{"formula": "tetragonal TiMg", "sg": "P4/nmm", "xc": "HISS", "remark": "without LO-TO splitting", "top optical phonon [cm⁻¹]": 311}